Computed values

Crystal, Space group, Case, Functional, Result
B6Bi3PSb2, P3m1, "+2.4% [1-100] uniaxial strain, lateral dimensions fixed", SevenNet-0 (machine-learned potential), strain energy per atom 5.158 meV per atom; uniaxial stress σ (positive in tension) 3.650 GPa
Ba2Si3O8, P21, +1.5% biaxial strain in the (001) plane, rigid-ion Morse (force field), strain energy per atom 1.434 meV per atom; ⟨σ_∥⟩ (tension positive) 0.910 GPa